Simulation summary

Fe2Ni8Rh in C2/m by r2SCAN → nearest neighbours (Fe–Ni) 2.44 Å, nearest neighbours (Ni–Ni) 2.46 Å, nearest neighbours (Fe–Rh) 2.53 Å
CdO in P63/m by r2SCAN → energy of formation -1.09 eV per atom [measured: CdO (Fm-3m): formation enthalpy -259 kJ/mol (298 K)]